Ti2NbSi6 (P6222); r2SCAN meta-GGA; V/N: 14.2 Å^3/atom
low clinoferrosilite (ferrous metasilicate); r²SCAN+U; density ρ: 3.97 g/cm^3; E_hull (compound itself excluded from the hull): 0 meV atom⁻¹; vs measured: density 4.005 g/cm³ (clinoferrosilite, 298 K, X-ray diffraction)